{"formula": "SnCdAg2Te3Se", "sg": "Cm, monoclinic", "case": "temperature: 300", "xc": "Boltzmann equation in PBEsol", "average phonon linewidth-to-frequency ratio at 300 K from the Boltzmann transport equation with PBEsol [%]": 5.23, "relative contribution of phonon coherences to the lattice thermal conductivity at 300 K (BTE, PBEsol) [%]": 6.83}
{"formula": "nickel germanate (Ni2GeO4)", "sg": "Fd-3m, cubic", "case": "temperature: 300, grain: 50", "xc": "Boltzmann equation in PBEsol", "average phonon linewidth-to-frequency ratio at 300 K from the Boltzmann transport equation with PBEsol [%]": 0.97, "relative contribution of phonon coherences to the lattice thermal conductivity at 300 K (BTE, PBEsol) [%]": 2.35}
{"formula": "GaGe2Sb", "sg": "I-42d, tetragonal", "case": "temperature: 300", "xc": "Boltzmann equation in PBEsol", "average phonon linewidth-to-frequency ratio at 300 K from the Boltzmann transport equation with PBEsol [%]": 0.73, "relative contribution of phonon coherences to the lattice thermal conductivity at 300 K (BTE, PBEsol) [%]": 1.34}
{"formula": "Hg2ZnTe3", "sg": "Cc", "case": "temperature: 300", "xc": "Boltzmann equation in PBEsol", "average phonon linewidth-to-frequency ratio at 300 K from the Boltzmann transport equation with PBEsol [%]": 4.28, "relative contribution of phonon coherences to the lattice thermal conductivity at 300 K (BTE, PBEsol) [%]": 6.33}
{"formula": "Zn3Mo2O9", "sg": "P21/m", "case": "temperature: 300", "xc": "Boltzmann equation in PBEsol", "average phonon linewidth-to-frequency ratio at 300 K from the Boltzmann transport equation with PBEsol [%]": 10.70}
{"formula": "In2Ag2Te3Se", "sg": "C2, monoclinic", "case": "temperature: 300", "xc": "Boltzmann equation in PBEsol", "average phonon linewidth-to-frequency ratio at 300 K from the Boltzmann transport equation with PBEsol [%]": 4.65, "relative contribution of phonon coherences to the lattice thermal conductivity at 300 K (BTE, PBEsol) [%]": 4.20}